Calculated properties

Formula	Symmetry	Case	Method	Density of states within about 0.4 eV of the Fermi level [states/eV per atom]
Sc₆ZrSe₈	I4/mmm	neutral zirconium self-interstitial, supercell size: 30 atoms	optPBE-vdW	0.570